First-principles data

zirconium ruthenium iron silicide ZrRuFeSi in F-43m, No. 216 / optPBE-vdW / volume 14.3 Å³ per atom
intermetallic Zr2RhCo in R-3m, No. 166 / PET-OMat-S (machine-learned potential) / elastic Debye temperature 207.3 K
Ge3PbSiSn in Cm, No. 8, Cm configuration, 57% heteroatomic pairs / PBEsol (remark: doubtful: it relaxed to a cell whose proportions differ from the given one's by over 8%) / formation energy 0.17 eV per atom
CMo2N3Nb2 in P3m1, No. 156 / r2SCAN / lattice constant a 2.922 Å / lattice constant c 11.50 Å / density 8.431 g/cm³ / mean distance to the nearest neighbour 2.181 Å / shortest distance from C to its first shell of neighbours 2.221 Å / longest distance from C to its first shell of neighbours 2.225 Å
yttrium germanide Y3Ge7 in Cmmm, No. 65, ε_biax = +3.6% in the (001) plane / r2SCAN / longest distance from Ge to its first shell of neighbours 3.160 Å / strain normal to the (001) plane -3.149 %
Rb3NaAu2As2 in Pm / PBEsol / volume 30.0 Å³ per atom
Cs3RbS2 in P-4m2 / r2SCAN / hole mass (harmonic mean over directions) 2.231 m_e
cadmium bismuth oxide CdBi2O6 in P-31m, No. 162 / PBEsol+U / density of states within about 0.2 eV of the Fermi level 0.307 states/eV per atom